Relaxed structures from a DFT study of a free-standing (111) film of 6 cation layers cut from monoclinic (P21/c) Hf0.5Zr0.5O2; Hf and Zr in alternate planes, bare, doped with 2 Gd for Hf and 1 O vacancy per 49 Å² cell

They can include metastable forms, forms that only their symmetry keeps from distorting, and reference structures, such as a clean host or a free molecule. Many lattices were held, and may come from another functional. Learned potentials proposed many of the starting structures, and made any amorphous part.

A film (2 Gd, 10 Hf, 47 O and 12 Zr atoms), relaxed in r2SCAN+rVV10:
71
Lattice="7.2949 0 0 -3.1298 6.7151 0 0 0 30.3" pbc="T T F"
O -1.101 6.106 6.983
O -0.31 1.228 7.308
O 1.775 5.402 7.267
O 3.483 2.103 7.515
Zr 1.659 1.073 7.926
Zr 5.231 0.677 7.987
Hf -0.104 4.873 8.21
Hf 3.197 4.119 8.275
O 1.28 3.251 8.608
O 5.262 4.14 8.627
O 0.163 6.656 9.128
O 3.12 5.957 9.27
O 5.532 1.648 9.769
O 1.123 0.977 9.992
O 3.287 3.4 10.192
O -0.138 4.432 10.393
Zr 5.296 3.432 10.717
Zr 1.373 2.952 10.836
Hf 6.547 0.251 11
Hf -0.467 6.508 11.121
O -2.364 5.533 11.445
O 1.522 6.564 11.627
O -0.45 2.229 11.848
O 2.395 1.53 12.117
O 1.882 3.987 12.546
O 4.693 3.264 12.801
O -0.395 5.607 13.049
O 3.481 6.71 13.227
Zr 1.583 5.716 13.6
Zr -2.314 5.238 13.671
Hf 2.836 2.568 13.831
Hf 6.234 2.07 13.886
O 4.335 1.114 14.261
O 0.919 2.19 14.427
O 3.122 4.516 14.701
O -1.341 3.786 14.951
O -1.835 6.278 15.374
O 0.982 5.568 15.665
O 6.306 1.194 15.847
O 2.893 2.286 16.044
Zr 0.978 1.322 16.409
Zr 4.413 0.82 16.497
Hf -0.877 4.832 16.637
Hf 2.522 4.361 16.76
O 0.623 3.413 17.093
O 4.516 4.458 17.278
O 2.538 0.102 17.475
O 2.262 6.086 17.811
O 4.785 1.801 18.253
O 0.39 1.138 18.457
O 2.598 3.483 18.71
O -0.815 4.601 18.892
Zr 4.584 3.588 19.258
Zr 0.7 3.109 19.424
Hf -1.179 6.686 19.416
Hf 5.757 0.42 19.551
O 4.32 5.74 19.994
O 0.706 6.657 20.181
O 6.113 2.374 20.262
O 1.661 1.534 20.677
O 1.029 4.024 21.143
O 3.967 3.498 21.271
O 5.929 0.211 21.721
Zr 4.046 5.34 22.115
Zr 2.113 2.627 22.44
Gd 0.745 5.92 22.391
Gd 5.751 2.372 22.471
O -1.377 5.066 22.667
O 3.697 1.425 23.035
O 2.538 4.609 23.242
O 0.461 2.133 23.317

A film (2 Gd, 10 Hf, 47 O and 12 Zr atoms), relaxed in r2SCAN+rVV10:
71
Lattice="7.2949 0 0 -3.1298 6.7151 0 0 0 30.3" pbc="T T F"
O -1.145 6.138 7.024
O -0.354 1.257 7.348
O 1.73 5.433 7.304
O 3.438 2.136 7.555
Zr 5.186 0.706 8.025
Zr 1.614 1.106 7.968
Hf 3.152 4.151 8.313
Hf -0.15 4.905 8.251
O 1.235 3.284 8.648
O 5.217 4.171 8.666
O 0.12 6.687 9.168
O 3.075 5.989 9.309
O 5.487 1.679 9.808
O 1.079 1.011 10.033
O 3.242 3.434 10.231
O -0.184 4.464 10.434
Zr 5.251 3.462 10.754
Zr 1.329 2.986 10.878
Hf 6.501 0.282 11.04
Hf -0.51 6.542 11.162
O -2.408 5.566 11.485
O 1.478 6.596 11.669
O -0.495 2.259 11.887
O 2.356 1.567 12.154
O 1.832 4.02 12.593
O 4.649 3.294 12.839
O -0.44 5.648 13.092
O 6.566 0.025 13.272
Zr -2.357 5.266 13.706
Zr 1.537 5.751 13.65
Hf 6.187 2.099 13.924
Hf 2.793 2.599 13.872
O 4.293 1.149 14.307
O 0.879 2.207 14.464
O 3.085 4.543 14.742
O -1.373 3.819 14.982
O -1.894 6.297 15.418
O 0.947 5.608 15.712
O 6.257 1.252 15.902
O 2.85 2.316 16.094
Zr 0.939 1.344 16.436
Zr 4.374 0.861 16.564
Hf -0.923 4.85 16.679
Hf 2.503 4.397 16.807
O 0.601 3.445 17.138
O 4.485 4.475 17.337
O 2.492 0.117 17.505
O 2.232 6.128 17.844
O 4.682 1.819 18.362
O 0.336 1.168 18.479
O 2.57 3.576 18.776
O -0.858 4.605 18.927
Zr 0.665 3.132 19.406
Zr 4.537 3.644 19.394
Hf -1.211 6.699 19.443
Hf 5.739 0.437 19.587
O 4.33 5.801 20.062
O 0.657 6.559 20.24
O 6.111 2.391 20.306
O 1.718 1.615 20.618
O 1.014 4.037 21.156
O 4.016 3.546 21.445
O 5.774 0.235 21.695
Zr 0.805 5.842 22.279
Zr 2.102 2.621 22.414
Gd 4.173 5.575 22.4
Gd 5.708 2.311 22.48
O -1 5.107 22.733
O 3.621 1.242 22.95
O 0.477 1.822 23.173
O 2.255 4.689 23.276

A film (2 Gd, 10 Hf, 47 O and 12 Zr atoms), relaxed in r2SCAN+rVV10:
71
Lattice="7.2949 0 0 -3.1298 6.7151 0 0 0 30.5" pbc="T T F"
O -1.207 6.111 7.015
O -0.402 1.264 7.333
O 1.682 5.417 7.292
O 3.386 2.114 7.546
Zr 5.144 0.689 8.01
Zr 1.565 1.084 7.952
Hf -0.198 4.879 8.237
Hf 3.108 4.137 8.302
O 1.195 3.267 8.64
O 5.177 4.128 8.651
O 0.077 6.658 9.149
O 3.069 5.99 9.266
O 5.416 1.643 9.811
O 1.039 0.992 10.02
O 3.19 3.47 10.233
O -0.236 4.432 10.431
Zr 5.207 3.429 10.741
Zr 1.288 2.957 10.865
Hf 6.459 0.248 11.029
Hf -0.549 6.52 11.143
O -2.439 5.542 11.471
O 1.452 6.499 11.633
O -0.53 2.206 11.88
O 2.4 1.574 12.083
O 1.711 3.943 12.635
O 4.62 3.264 12.83
O -0.498 5.755 13.114
O 3.385 6.68 13.274
Zr 1.502 5.704 13.632
Zr -2.38 5.215 13.685
Hf 6.176 2.058 13.94
Hf 2.768 2.525 13.862
O 4.301 1.118 14.32
O 0.893 1.997 14.435
O 3.067 4.448 14.716
O -1.24 3.844 14.866
O -2.106 6.148 15.508
O 0.941 5.572 15.683
O 6.216 1.418 15.991
O 2.816 2.223 16.108
Zr 0.948 1.233 16.44
Zr 4.364 0.784 16.597
Hf -0.929 4.781 16.669
Hf 2.534 4.348 16.761
O 0.675 3.405 17.104
O 4.527 4.122 17.284
O -0.628 6.682 17.46
O 2.445 6.145 17.643
O 0.466 1.22 18.535
O 4.386 1.586 18.634
O 2.545 3.79 18.866
O -0.846 4.425 18.858
Zr 0.69 3.094 19.269
Zr 4.565 3.495 19.346
Gd 5.934 0.24 19.659
Gd -0.936 6.672 19.712
O 4.472 5.527 20.246
O -1.026 2.45 20.532
O 1.008 5.833 20.551
O 1.776 2.001 20.705
O 4.038 3.281 21.432
O 6.043 0.131 22.194
O -1.086 6.264 22.203
Zr 4.351 5.193 22.305
Hf 5.798 2.263 22.532
Hf 2.278 2.403 22.538
Zr 0.956 6.002 22.502
O 2.233 4.422 22.971
O 3.939 1.283 23.173
O 0.405 2.229 23.156
O 5.389 3.979 23.485

A film (2 Gd, 10 Hf, 47 O and 12 Zr atoms), relaxed in r2SCAN+rVV10:
71
Lattice="7.2949 0 0 -3.1298 6.7151 0 0 0 30.3" pbc="T T F"
O -1.202 6.093 7.01
O -0.396 1.251 7.325
O 1.689 5.399 7.286
O 3.391 2.097 7.543
Zr 1.57 1.068 7.946
Zr 5.152 0.671 8.005
Hf -0.193 4.86 8.231
Hf 3.115 4.121 8.297
O 1.202 3.251 8.635
O 5.185 4.108 8.645
O 0.084 6.639 9.143
O 3.082 5.977 9.256
O 5.418 1.622 9.808
O 1.046 0.974 10.014
O 3.196 3.463 10.23
O -0.231 4.412 10.427
Zr 5.213 3.409 10.737
Zr 1.296 2.939 10.859
Hf 6.467 0.227 11.024
Hf -0.541 6.502 11.137
O -2.429 5.524 11.467
O 1.462 6.468 11.624
O -0.521 2.183 11.874
O 2.422 1.562 12.067
O 1.705 3.917 12.638
O 4.631 3.247 12.826
O -0.493 5.758 13.116
O 3.391 6.656 13.27
Zr 1.51 5.683 13.626
Zr -2.369 5.195 13.682
Hf 6.189 2.039 13.937
Hf 2.777 2.499 13.855
O 4.317 1.1 14.316
O 0.908 1.951 14.425
O 3.078 4.419 14.707
O -1.205 3.833 14.848
O -2.121 6.11 15.524
O 0.958 5.558 15.679
O 6.225 1.421 15.992
O 2.825 2.193 16.103
Zr 0.958 1.206 16.44
Zr 4.378 0.763 16.591
Hf -0.913 4.757 16.664
Hf 2.563 4.326 16.753
O 0.704 3.391 17.095
O 4.555 4.04 17.269
O -0.609 6.657 17.452
O 2.489 6.132 17.617
O 0.482 1.199 18.525
O 4.373 1.525 18.67
O -0.84 4.411 18.844
O 2.58 3.805 18.861
Zr 0.711 3.095 19.255
Zr 4.588 3.453 19.337
Gd 5.968 0.195 19.649
Gd -0.88 6.682 19.719
O 4.539 5.478 20.294
O -1.001 2.417 20.499
O 1.78 2.025 20.649
O 1.024 5.757 20.573
O 4.04 3.172 21.445
O 6.083 0.106 22.116
O -0.916 6.683 22.231
Zr 4.237 5.071 22.283
Hf 2.316 2.136 22.514
Hf 5.898 2.266 22.511
Zr 1.038 6.02 22.531
O 2.325 4.383 22.977
O 0.464 2.156 23.197
O -1.581 4.157 23.222
O 4.158 1.308 23.29

A film (2 Gd, 10 Hf, 47 O and 12 Zr atoms), relaxed in r2SCAN+rVV10:
71
Lattice="7.2949 0 0 -3.1298 6.7151 0 0 0 30.6" pbc="T T F"
O -1.174 6.11 6.983
O -0.375 1.254 7.304
O 1.711 5.413 7.264
O 3.414 2.111 7.517
Zr 1.592 1.081 7.921
Zr 5.169 0.685 7.984
Hf -0.171 4.877 8.206
Hf 3.136 4.133 8.273
O 1.22 3.262 8.607
O 5.203 4.133 8.623
O 0.103 6.657 9.121
O 3.083 5.981 9.248
O 5.452 1.646 9.779
O 1.063 0.985 9.988
O 3.219 3.45 10.2
O -0.207 4.431 10.398
Zr 5.234 3.429 10.717
Zr 1.312 2.953 10.828
Hf 6.486 0.249 11.002
Hf -0.525 6.514 11.114
O -2.417 5.539 11.446
O 1.474 6.518 11.61
O -0.503 2.211 11.853
O 2.399 1.562 12.065
O 1.754 3.954 12.584
O 4.643 3.262 12.8
O -0.467 5.713 13.075
O 3.411 6.686 13.244
Zr 1.527 5.704 13.6
Zr -2.358 5.217 13.666
Hf 2.778 2.537 13.823
Hf 6.196 2.061 13.91
O 4.299 1.121 14.283
O 0.901 2.045 14.419
O 3.083 4.459 14.683
O -1.263 3.827 14.873
O -2.016 6.195 15.452
O 0.97 5.572 15.658
O 6.235 1.319 15.929
O 2.824 2.241 16.08
Zr 0.947 1.249 16.435
Zr 4.344 0.795 16.515
Hf 2.513 4.321 16.731
Hf -0.937 4.794 16.667
O 0.624 3.403 17.071
O 4.511 4.203 17.218
O -0.588 6.712 17.465
O 2.368 6.124 17.701
O 0.377 1.071 18.506
O 4.581 1.647 18.473
O 2.613 3.728 18.766
O -1 4.487 18.93
Zr 4.499 3.499 19.326
Gd 0.647 3.105 19.382
Zr 5.931 0.295 19.452
Gd -1.038 6.62 19.714
O 4.202 5.681 20.266
O 6.127 2.131 20.546
O 1.159 6.158 20.485
O 1.924 1.871 20.761
O 4.098 3.337 21.418
O -1.027 5.92 22.084
Zr 4.31 5.203 22.382
Hf 2.289 2.469 22.542
Zr 0.989 6.053 22.461
O 6.099 0.156 22.634
Hf 5.743 2.239 22.582
O 2.196 4.464 22.838
O 0.383 2.393 23.071
O 3.832 1.263 23.179
O 5.136 3.888 23.617

A film (2 Gd, 10 Hf, 47 O and 12 Zr atoms), relaxed in r2SCAN+rVV10:
71
Lattice="7.2949 0 0 -3.1298 6.7151 0 0 0 30.5" pbc="T T F"
O -1.232 6.079 7.004
O -0.397 1.329 7.317
O 1.69 5.389 7.27
O 3.378 2.095 7.521
Zr 1.565 1.069 7.934
Zr 5.156 0.688 7.978
Hf -0.181 4.849 8.193
Hf 3.107 4.118 8.289
O 1.229 3.252 8.636
O 5.203 4.037 8.62
O 3.212 6.014 9.14
O 0.1 6.609 9.109
O 5.273 1.546 9.811
O 1.139 1.02 10.011
O 3.185 3.559 10.28
O -0.19 4.405 10.39
Zr 5.251 3.424 10.667
Zr 1.307 2.936 10.885
Hf 6.516 0.185 10.957
Hf -0.46 6.479 11.122
O -2.321 5.553 11.383
O -0.527 2.159 11.644
O 1.57 6.213 11.573
O 2.456 1.544 12.129
O 4.67 3.379 12.783
O 1.403 3.648 12.98
O -0.394 5.703 13.082
O 3.504 6.648 13.164
Zr 1.598 5.71 13.667
Hf 3.057 2.617 13.776
Zr -2.255 5.333 13.773
Gd -0.894 2.16 13.851
O 4.384 1.093 14.202
O 3.175 4.556 14.69
O -1.365 3.909 15.05
O -1.784 6.399 15.461
O 0.967 5.487 15.704
O 2.507 2.293 15.79
O 6.51 1.235 15.885
Gd 4.381 0.892 16.565
Zr 0.944 1.273 16.758
Zr 2.483 4.383 16.815
Hf -0.901 4.874 16.77
O 0.543 3.4 17.25
O 4.493 4.374 17.324
O 2.469 0.068 17.728
O 2.311 6.044 17.939
O 4.941 1.84 18.452
O 0.362 1.125 18.738
O 2.569 3.376 18.712
O -0.878 4.57 19.048
Zr 4.541 3.561 19.365
Zr 0.663 3.144 19.509
Hf 5.823 0.399 19.669
Hf -1.216 6.628 19.809
O 4.205 5.66 20.113
O 0.802 6.655 20.29
O 6.122 2.389 20.565
O 1.739 1.718 20.727
O 1.048 4.13 21.212
O 3.914 3.402 21.379
O -1.159 5.943 21.843
O 5.916 0.138 21.913
Zr 4.205 5.19 22.326
Zr 0.893 5.963 22.262
Hf 2.023 2.674 22.484
Hf 5.593 2.263 22.552
O 3.725 1.3 22.995
O 0.248 2.136 23.157
O 2.32 4.644 23.257
O 5.246 3.972 23.496

A film (2 Gd, 10 Hf, 47 O and 12 Zr atoms), relaxed in r2SCAN+rVV10:
71
Lattice="7.2949 0 0 -3.1298 6.7151 0 0 0 30.5" pbc="T T F"
O -1.347 6.116 7.005
O -0.508 1.374 7.293
O 1.581 5.433 7.251
O 3.267 2.134 7.508
Zr 5.046 0.72 7.943
Zr 1.451 1.11 7.923
Hf -0.293 4.881 8.198
Hf 3.008 4.166 8.269
O 1.126 3.298 8.632
O 5.099 4.069 8.606
O 3.105 6.074 9.116
O 0.004 6.65 9.095
O 5.175 1.587 9.792
O 1.019 1.05 10
O 3.086 3.648 10.248
O -0.321 4.438 10.394
Zr 5.138 3.425 10.662
Hf 6.373 0.238 10.94
Zr 1.231 2.976 10.883
Hf -0.57 6.553 11.098
O -2.461 5.595 11.381
O 1.432 6.273 11.561
O -0.616 2.174 11.678
O 2.517 1.653 11.999
O 4.56 3.389 12.784
O 1.355 3.757 12.897
O -0.565 5.835 13.084
O 3.301 6.625 13.181
Zr 4.827 5.26 13.531
Zr 1.438 5.711 13.647
Gd -0.973 2.187 13.925
Hf 2.765 2.467 13.907
O 4.265 1.072 14.32
O 1.129 1.401 14.445
O 3.079 4.509 14.727
O -1.368 4.292 15.012
O 1.008 5.574 15.793
O 6.156 1.629 16.092
O 2.942 2.346 16.187
Zr 4.418 0.853 16.605
Gd 0.946 1.285 16.664
Hf 2.613 4.383 16.839
Zr -0.752 4.703 16.874
O 0.739 3.414 17.304
O 4.581 4.47 17.385
O -0.616 6.629 17.621
O 2.489 6.194 17.8
O 4.721 1.749 18.489
O 0.447 1.132 18.861
O 2.613 3.664 18.873
O -0.803 4.47 19.126
Zr 4.587 3.539 19.421
Zr 0.784 3.095 19.592
Hf 5.892 0.373 19.66
Hf -1.145 6.588 19.818
O 4.293 5.636 20.137
O 0.899 6.453 20.259
O 6.129 2.3 20.558
O 1.972 1.705 20.726
O 3.996 3.39 21.43
O 0.982 3.988 21.377
O 5.973 0.07 21.911
O -1.09 5.968 21.853
Zr 0.977 5.893 22.267
Zr 4.305 5.163 22.364
Hf 2.114 2.601 22.543
Hf 5.693 2.205 22.574
O 3.839 1.255 23.026
O 0.348 1.971 23.18
O 2.426 4.584 23.287
O 5.403 3.939 23.495

A film (2 Gd, 10 Hf, 47 O and 12 Zr atoms), relaxed in r2SCAN+rVV10:
71
Lattice="7.2949 0 0 -3.1298 6.7151 0 0 0 30.5" pbc="T T F"
O -1.294 6.143 6.999
O -0.474 1.374 7.295
O 1.621 5.467 7.261
O 3.321 2.155 7.533
Zr 1.484 1.133 7.916
Zr 5.085 0.75 7.985
Hf -0.253 4.917 8.196
Hf 3.051 4.196 8.275
O 1.163 3.318 8.616
O 5.13 4.122 8.616
O 0.04 6.68 9.119
O 3.095 6.07 9.167
O 5.299 1.643 9.824
O 0.972 1.043 9.953
O 3.124 3.653 10.256
O -0.287 4.445 10.384
Zr 5.165 3.473 10.689
Zr 1.249 2.987 10.832
Hf 6.47 0.246 10.977
Hf -0.524 6.527 11.124
O -2.397 5.589 11.453
O 1.505 6.358 11.611
O -0.563 2.196 11.813
O 2.433 1.636 11.886
O 4.683 3.359 12.813
O 1.336 3.863 12.788
O 6.615 0.047 13.235
O -0.484 5.967 13.171
Zr 1.543 5.707 13.668
Hf 6.107 2.105 13.823
Gd 2.817 2.541 13.823
Zr -2.311 5.303 13.755
O 4.453 1.098 14.269
O 3.134 4.605 14.734
O -1.175 3.856 14.872
O -1.897 6.257 15.555
O 6.59 1.435 15.707
O 0.959 5.493 15.751
O 2.552 2.204 16.052
Gd 4.447 0.879 16.615
Zr 0.944 1.188 16.776
Zr 2.531 4.356 16.838
Hf -0.866 4.785 16.752
O 4.583 4.061 17.243
O 0.608 3.38 17.294
O -0.624 6.662 17.741
O 2.645 6.133 17.8
O 4.792 1.689 18.605
O 0.44 1.124 18.768
O 2.596 3.615 18.853
O -0.853 4.475 19.069
Zr 4.598 3.499 19.391
Zr 0.74 3.109 19.549
Hf 5.913 0.329 19.701
Hf -1.111 6.56 19.827
O 4.321 5.621 20.133
O 0.925 6.396 20.267
O 6.205 2.276 20.581
O 1.929 1.678 20.693
O 1.007 3.974 21.348
O 4.019 3.35 21.412
O 5.995 0.035 21.925
O -1.067 5.928 21.876
Zr 0.993 5.849 22.284
Zr 4.326 5.118 22.36
Hf 2.123 2.566 22.509
Hf 5.715 2.171 22.578
O 3.849 1.223 23.006
O 0.368 1.951 23.183
O 2.44 4.539 23.278
O 5.409 3.899 23.501
